With transition-state theory on rev-vdW-DF2//r²SCAN+rVV10, we obtain for the reaction MoCl5 → MoCl4* + Cl* at a full inhibitor layer of butanoic acid (bound by nPrCOOH → C4H7O2* + ½ H2; 5.6 per nm²) on bare TiN(100) (1.78 nm² cell, gas at 10 Pa) (remark: not checked against measurements; a product has no bond to the surface, and might desorb; an unconfirmed saddle; each molecule is taken to wait as the bound ion; the adsorbed precursor is ionized, so this holds only at about one per cell; the product can fall back, so it assumes a further step that takes 1 s; with estimated vibrations) a base-10 logarithm of the per-site net rate in s⁻¹ at 250 °C, assuming no competing reactions of -23.1, a base-10 logarithm of the per-site net rate in s⁻¹ at 400 °C, assuming no competing reactions of -21.2 and a base-10 logarithm of the per-site net rate in s⁻¹ at 550 °C, assuming no competing reactions of -20.1.

Calculations on the reaction ZnEt2 → ZnEt* + Et* (ZnEt2 = diethylzinc) on a-HfO2 (6.7 OH/nm²) (supercell area 1.19 nm², p_gas = 10 Pa) with transition-state theory on rev-vdW-DF2//r²SCAN+rVV10 (remark: this method missed its lab check on sticking probabilities; one patch of a glass that a learned potential made; the product can fall back, so it assumes a further step that takes 1 s; with estimated vibrations) yield a base-10 logarithm of the per-site net rate in s⁻¹ at 150 °C, assuming no competing reactions of -10.4, a base-10 logarithm of the per-site net rate in s⁻¹ at 250 °C, assuming no competing reactions of -11.1, a base-10 logarithm of the per-site net rate in s⁻¹ at 350 °C, assuming no competing reactions of -11.7 and a base-10 logarithm of the per-site net rate in s⁻¹ at 450 °C, assuming no competing reactions of -12.0.